{"formula": "thermal ALD of Ir on Ir(100) from Ir(EtCp)(cod), then O2, then H2", "case": "doses: 10 Pa for 2 s then 100 Pa for 10 s then 100 Pa for 10 s, with 5 s purges, cod: 1,5-cyclooctadiene", "xc": "a mean-field microkinetic model on r²SCAN+rVV10//rev-vdW-DF2 (worse than guessing on published processes)", "remark": "this model missed its lab check; the model has no sink for the precursor's carbon, so any that stays limits growth", "bottom of the ALD process temperature window, scan of 50–400 °C [°C]": 250}
{"formula": "Cu on Cu(111) by thermal ALD, Cu(P(CH₃)₃)Cp/CH₃CH₂OH", "case": "doses: 10 Pa for 2 s then 100 Pa for 10 s, with 5 s purges", "xc": "a mean-field microkinetic model on r²SCAN+rVV10//rev-vdW-DF2 (worse than guessing on published processes)", "remark": "this model missed its lab check; the precursor already loosens a ligand as it lands; the model has no sink for the precursor's carbon, so any that stays limits growth", "bottom of the ALD process temperature window, scan of 50–400 °C [°C]": 400}